We ran PET-OMat-S (machine-learned potential) on tetragonal Cd₄SnSe₅ (space group I4/mmm) and found that its bulk elastic modulus is 55 GPa.
When BeHg2Se2Te (space group Imm2) is calculated with DFT-PBEsol, the bulk elastic modulus is 54 GPa.
We ran DFT-PBEsol on tetragonal Cd₄SbAsCl₂ (space group I4̄) and found that its bulk elastic modulus is 32 GPa.
We ran PET-MAD-S 1.6 (machine-learned potential) on orthorhombic ZrCuGaAl (space group Pmmm) and found that its bulk elastic modulus is 106 GPa.
When tetragonal MgMnSn (space group P4/nmm) is calculated with PET-OMat-S (machine-learned potential), the bulk elastic modulus is 38 GPa.
When rhombohedral In₂Ga₂Al₃N₇ (space group R3m) is calculated with PET-OMat-S (machine-learned potential), the bulk elastic modulus is 157 GPa.
We ran DFT-HSE06 on cubic Ti₂WPt (space group Fm3̄m) and found that its bulk elastic modulus is 223 GPa.
We ran BEEF-vdW on tetragonal HfNi₂P₂ (space group I4/mmm) and found that its bulk elastic modulus is 179 GPa.
When orthorhombic KTlInTaSe₄ (space group I222) is calculated with N12, the bulk elastic modulus is 18 GPa.
When monoclinic ordered ZnS₀.₅Se₀.₂₅Te₀.₂₅ (space group C2/m) is calculated with PET-OMat-S (machine-learned potential), the bulk elastic modulus is 58 GPa.
We ran DFT-PBEsol on hexagonal TaTi₃CN₃ (space group P6̄m2) and found that its bulk elastic modulus is 246 GPa.
When monoclinic Cs₂Mg₂CuAgSe₄ (space group C2/m) is calculated with DFT-PBEsol, the bulk elastic modulus is 22 GPa.
When tetragonal Hf₅Co₃ (space group P4/mmm) is calculated with DFT-PBEsol, the bulk elastic modulus is 154 GPa.
When trigonal SnSi₂Ge₃ (space group P3m1) is calculated with PET-OMat-S (machine-learned potential), the bulk elastic modulus is 59 GPa.
We ran MACE-MPA-0 (machine-learned potential) on orthorhombic Ta₂RuAl (space group Immm) and found that its bulk elastic modulus is 212 GPa.
We ran PET-OMat-S (machine-learned potential) on Mg2ScCu (space group I4/mmm) and found that its bulk elastic modulus is 53 GPa.
We ran DFT-PBEsol on cubic In₆LuScO₂ (space group Fm3̄m) and found that its bulk elastic modulus is 70 GPa.
We ran DFT-PBEsol on trigonal NaPtO₆I (space group P312) and found that its bulk elastic modulus is 62 GPa.
We ran DFT-PBEsol on orthorhombic ordered BaS₀.₂Se₀.₈ (space group Immm) and found that its bulk elastic modulus is 41 GPa.
We ran SevenNet-0 (machine-learned potential) on cubic Li₃AsSe₄ (space group P4̄3m) and found that its bulk elastic modulus is 23 GPa.
We ran PET-OMAD-S (machine-learned potential) on tetragonal Pt₂CuAu (space group I4/mmm) and found that its bulk elastic modulus is 216 GPa.
We ran DFT-PBEsol on trigonal Ba₃Al₂WO₉ (space group P3̄m1) and found that its bulk elastic modulus is 155 GPa.
We ran MACE-MPA-0 (machine-learned potential) on monoclinic Ba₃Zn₂Sb₄ (space group C2/m) and found that its bulk elastic modulus is 26 GPa.
When orthorhombic Ti₂Ru₂CN (space group Imm2) is calculated with DFT-PBEsol, the bulk elastic modulus is 218 GPa.
When hexagonal SrNi (space group P6₃/mmc) is calculated with DFT-HSE06, the bulk elastic modulus is 41 GPa.
We ran MACE-MPA-0 (machine-learned potential) on monoclinic Ag₂Al₂S₃O (space group Pc) and found that its bulk elastic modulus is 41 GPa.
We ran DFT-PBEsol on InGa2Al2As5 (space group Imm2) and found that its bulk elastic modulus is 67 GPa.
When cubic CoZn (space group Pm3̄m) is calculated with DFT-PBEsol, the bulk elastic modulus is 187 GPa.
When monoclinic Na₂CdGeSe₃S (space group Cm) is calculated with DFT-PBEsol, the bulk elastic modulus is 29 GPa.
We ran PET-OMAD-S (machine-learned potential) on tetragonal PtRhCuAl₃ (space group I4/mmm) (remark: doubtful: it relaxed to a cell whose proportions differ from the given one's by over 8%) and found that its bulk elastic modulus is 162 GPa.
When rhombohedral SrPdH₆ (space group R3̄m) is calculated with DFT-PBEsol, the bulk elastic modulus is 38 GPa.
We ran DFT-PBEsol on tetragonal LaTiCu₂Ga (space group I4̄m2) and found that its bulk elastic modulus is 96 GPa.